We ran G₀W₀@r²SCAN on SrZnGa (Imm2) and found that its hot-electron lifetime at 2 eV (G0W0) is 5.4 fs, its λ_IMFP of electrons at an energy of 2 eV (G0W0) is 2.5 nm, its λ_IMFP of electrons at an energy of 5 eV (G0W0) is 0.9 nm, its quasihole lifetime at 2 eV from one-shot GW is 3.4 fs and its hot-hole inelastic mean free path λ_h at 2 eV from one-shot GW is 2.2 nm.
When δ-tantalum(III) nitride (Fm-3m) is calculated with G₀W₀@r²SCAN, the hot-electron lifetime at 2 eV (G0W0) is 5.7 fs, the λ_IMFP of electrons at an energy of 2 eV (G0W0) is 3.9 nm, the λ_IMFP of electrons at an energy of 5 eV (G0W0) is 1.4 nm, the quasihole lifetime at 2 eV from one-shot GW is 7.5 fs and the hot-hole inelastic mean free path λ_h at 2 eV from one-shot GW is 8.5 nm.